When Mn-for-Sc substitution at the coincidence-site-lattice interface of Al3Sc(111) with O-terminated α-quartz SiO2(0001) (solute coverage 1 atom per 0.87 nm², 3:4 coincidence cell, 30° rotation, SiO2 strained 1.7% and 1.7%) is calculated with DFT-PBEsol (remark: the same calculation in r2SCAN missed its lab check; an idealized interface, with no sites tried inside the SiO2; the partner has distorted; a lower structure may exist; the conductor would break within itself first; the fracture surfaces are metastable; the bare oxygen-rich face may have a lower form), the Rice-Wang change in the work of separation per solute atom (negative if embrittling) (solute on the Al3Sc fracture surface) is -0.40 eV.
We ran r2SCAN+rVV10 on a C atom (bonded to 3 H and N; one of 8 alike) of intact adsorbed Mo(NMe2)4 on bare Ru(0001) (coverage 0.99 per nm²) and found that its shortest bond length C-H is 1.09 Å, its longest bond length C-H is 1.11 Å, its bond length C-N is 1.47 Å and its height above the adsorbate-free surface's top heavy atom is 2.9 Å.
When a boron interstitial defect (B_i) in In4AsP3 (P-43m, no. 215) (ordered alloy) is calculated with G0W0@r2SCAN + r2SCAN+rVV10 relaxation energies (remark: a lower state may be missing; not converged with the cell's size; not checked against measurements), the transition level above valence band (+1/0) is 1.27 eV.
When a rearranged configuration of the OH-covered amorphous InGaZnO4 surface after exchange of 5.2 OH groups per nm² for F (1.16 nm² supercell) is calculated with r2SCAN+rVV10 (remark: from a provisional projection; one patch of a glass that a learned potential made), the mean ICOHP of the intact back bonds to O before the modification (surface Zn bonded to 1 F of the added atoms) is -1.56 eV and the mean ICOHP of the intact back bonds to O after the modification (surface Zn bonded to 1 F of the added atoms) is -1.61 eV.
We ran PBE0-D3(BJ)//ωB97X-D3(BJ) on the gas-phase reaction between HfF4 and SiH2 yielding the insertion product Hf(SiH2F)F3 (remark: the same calculation in ωB97M-V missed its lab check on transition metals' reaction enthalpies) and found that its reaction enthalpy at 298 K is -134.1 kJ/mol.
When AlH3 adsorbed on Al-terminated Al3Ti(110) is calculated with r2SCAN+rVV10//rev-vdW-DF2 (remark: the same calculation in rev-vdW-DF2 missed its lab check), the adsorption energy (negative if bound) is -2.20 eV and the formation energy (against Al(s) and H2(g)) is -0.66 eV.
When the Si adatom on the Hf/Si-terminated (101) surface of CuAl2-type Hf2Si (bulk-truncated surface, most stable termination) is calculated with r2SCAN + transition-state theory with r2SCAN vibrations (remark: this method missed its lab check on pure metals' adatoms; may include the magnetism of the slab's underside; this ideal face wouldn't be stable in equilibrium), the log10 of the defect's own diffusion coefficient in cm²/s at 300 °C (along [-1-11]) is -24.4.
We ran transition-state theory on optB88-vdW//r2SCAN+rVV10 (no better than guessing on published processes) on the initial uptake of (2,4-dimethylpentadienyl)(ethylcyclopentadienyl)ruthenium after the inhibitor butylphosphonic acid (100 Pa; a full layer wherever it stays) on bare Ru(0001) against SiOCH (modelled by methylated amorphous SiO2 with 2.8 Si-CH3 and 1.4 OH per nm²) (precursor pressure of 10 Pa) (remark: r2SCAN+rVV10 missed its lab check on sticking probabilities; first steps on ideal surfaces, not a film's selectivity; one patch of a glass that a learned potential made; the slab may have a lower form; this approach missed its lab check on selectivity; uptake on Ru(0001) may be too low; uptake on SiOCH is rough) and found that its log10 of the uptake rate on Ru(0001) over that on SiOCH (150 °C) is -66.9 and its log10 of the uptake rate on Ru(0001) over that on SiOCH (250 °C) is -54.0.